{"formula": "BaRh3Zn2", "sg": "P6/mmm, #191", "xc": "DFT (LDA)", "average volume per atom [Å^3/atom]": 17}
{"formula": "Ba2LaAcO4I2", "sg": "Amm2, #38", "xc": "DFT (PBEsol)", "theoretical band-gap energy [eV]": 3.4}
{"formula": "Sn7Ge4Si", "sg": "P3m1, #156", "xc": "DFT (r2SCAN)", "lattice parameter a [Å]": 4.372, "lattice parameter c [Å]": 21.51, "crystal density [g/cm3]": 5.360, "mean nearest-neighbor separation [Å]": 2.660}
{"formula": "BaCaPb", "sg": "Pnma, #62", "case": "biaxial ε_∥ = -1%, (100) plane", "xc": "DFT (r2SCAN)", "E_strained − E_unstrained [meV atom⁻¹]": 1.745, "mean biaxial stress (tension positive) [GPa]": -0.621}
{"formula": "selenium trioxide", "sg": "R-3c, #167", "xc": "PET-MAD-S 1.6 (machine-learned potential)", "elastic stiffness coefficient c44 [GPa]": 208.5, "Poisson's ratio (Voigt–Reuss–Hill average)": 0.118, "longitudinal acoustic velocity (polycrystalline average) [km/s]": 7.910, "aggregate shear-wave velocity V_S [km/s]": 5.203, "Debye temperature Θ_D from the average sound velocity [K]": 802.6}
{"formula": "Zr4PtIn2Ga", "sg": "I4mm, #107", "xc": "PET-MAD-S 1.6 (machine-learned potential)", "formation enthalpy [eV atom⁻¹]": -0.6}
{"formula": "Co4Pd3Fe2", "sg": "C2/m, #12", "xc": "hybrid DFT (HSE06)", "theoretical band-gap energy [eV]": 0.0}
{"formula": "B2 W0.5Mo0.5", "case": "ε_biax = +2% in the (001) plane, all other strains zero", "xc": "EAM (force field)", "lowest q = 0 optical phonon frequency ν_opt (minus sign if imaginary) [cm-1]": 176.9}
{"formula": "Cd3HgS3Se", "sg": "Amm2", "xc": "Stillinger-Weber (force field)", "remark": "without LO-TO splitting", "highest Γ-point phonon frequency [cm-1]": 366}
{"formula": "CoC4N2H4Cl2", "sg": "Cmmm, #65", "xc": "SOGGA11", "net magnetization [μB/atom]": 0.1}
{"formula": "PuSn3", "sg": "Pm-3m, #221", "observed": "a = 4.63 Å (Cu3Au type, X-ray diffraction), density = 9.96 g/cm³ (AuCu3 type, from X-ray cell)", "xc": "DFT (PBEsol)", "remark": "not the ground state", "lattice parameter a [Å]": 4.591, "crystal density [g/cm3]": 10.30, "mean nearest-neighbor separation [Å]": 3.247}
{"formula": "manganese aluminum", "sg": "Pm-3m, #221", "case": "biaxial ε_∥ = +1.6%, (001) plane", "observed": "unstrained MnAl (τ, P4/mmm): ordered moment = 1.94 μB (for Mn)", "xc": "LDA (VWN)", "DOS within ~0.2 eV of E_F [states/eV per atom]": 1.010, "average Fermi velocity [10⁵ m/s]": 2.772, "spin polarization around the Fermi energy [%]": -80.71, "maximum spin magnetic moment on a single atom [Bohr magnetons]": 1.781}
{"formula": "AuAsS", "sg": "Pca21", "case": "-1.5% biaxial strain in the (001) plane", "xc": "r2SCAN+D3(BJ)", "E_strained − E_unstrained [meV atom⁻¹]": 3.930, "mean biaxial stress (tension positive) [GPa]": -1.915}
{"formula": "Nb3Co4Ge2Si2", "sg": "Immm, #71", "xc": "MACE-MPA-0 (machine-learned potential)", "bulk modulus B [GPa]": 222}
{"formula": "MgHfRh4Zn2", "sg": "P4/mmm, #123", "xc": "PBEsol+DMFT", "largest lasting magnetic moment of any d shell in the paramagnetic regime [Bohr magnetons]": 0.042, "max. instantaneous d moment [Bohr magnetons]": 1.096, "mass enhancement factor": 1.095}
{"formula": "Ag2CoSiTe4", "sg": "I-42m, #121", "xc": "DFT (PBEsol)", "net magnetization [μB/atom]": 0.2}
{"formula": "Ag2ZnSnS4", "sg": "I-42m", "case": "at 3 GPa", "xc": "r2SCAN0", "theoretical band-gap energy [eV]": 2.4}
{"formula": "CoIrNi2Cu2", "sg": "C2/m, #12", "xc": "DFT (PBEsol)", "average volume per atom [Å^3/atom]": 11}
{"formula": "La2Sb", "sg": "I4/mmm", "case": "+3.6% biaxial strain in the (001) plane, other dimensions held", "xc": "SCAN", "DOS within ~0.2 eV of E_F [states/eV per atom]": 1.299}
{"formula": "Rb2Pt3S4", "sg": "Fmmm, #69", "xc": "HSE06@PBE", "theoretical minimum direct band gap [eV]": 2.555}
{"formula": "BiInS3", "sg": "R3m, #160", "case": "in the unit cell of BiInSe3", "xc": "HSE06+D3", "mean nearest-neighbor separation [Å]": 2.692, "mean radius of the first coordination shell around the sulfur site [Å]": 2.789}
{"formula": "bismuth selenide", "sg": "C2/m, #12", "case": "at 2 GPa", "observed": "Bi2Se3 (tetradymite, R-3m) at ambient pressure: band gap = 0.27 eV (298 K)", "xc": "r2SCAN+rVV10", "theoretical band-gap energy [eV]": 0.5}
{"formula": "InGa3PSb3", "sg": "Amm2, #38", "case": "biaxial ε_∥ = +3%, (100) plane", "xc": "DFT (r2SCAN)", "lattice parameter a [Å]": 4.240, "unit-cell parameter b [Å]": 8.827, "lattice parameter c [Å]": 12.52, "crystal density [g/cm3]": 5.106, "mean nearest-neighbor separation [Å]": 2.579, "distance from antimony to the closest atom in its first coordination shell [Å]": 2.653}
{"formula": "ordered Zr0.5Ti0.5O2", "sg": "P2/c, #13", "case": "biaxial ε_∥ = -3%, (010) plane", "xc": "DFT (PBEsol)", "average electron effective mass [mₑ]": 1.85}
{"formula": "SrCaNi2Al6", "sg": "Amm2, #38", "xc": "DFT (PBEsol)", "average volume per atom [Å^3/atom]": 19}
{"formula": "Mg3NbN3", "sg": "Cmcm, #63", "xc": "DFT (r2SCAN)", "average volume per atom [Å^3/atom]": 13}
{"formula": "HfTi2Zn2Al2", "sg": "C2/m, #12", "case": "biaxial ε_∥ = +2.25%, (001) plane", "xc": "DFT (r2SCAN)", "longest Ti–X distance (X = first-shell neighbor) [Å]": 2.985, "lattice strain Δd/d_0 of the (001) planes [%]": -1.409}
{"formula": "Cu2InAlO4", "sg": "P2/m, #10", "case": "biaxial ε_∥ = -1%, (100) plane", "xc": "r2SCAN+D4", "average electron effective mass [mₑ]": 0.58}
{"formula": "Ge2TiCl7F", "sg": "Cm, #8", "xc": "r2SCAN+rVV10", "theoretical minimum direct band gap [eV]": 1.787}
{"formula": "C16H2Br2F10N4", "sg": "P-1", "case": "at 6 GPa", "xc": "vdW-DF2", "average electron effective mass [mₑ]": 3.95}
{"formula": "In2AlP2As", "sg": "Cm, #8", "xc": "MS0", "remark": "doubtful: it includes the strain energy of another functional's geometry", "formation enthalpy [eV atom⁻¹]": -0.4}
{"formula": "Nb2Cr2CN2", "sg": "Imm2, #44", "xc": "hybrid DFT (HSE06)", "formation enthalpy [eV atom⁻¹]": -0.5}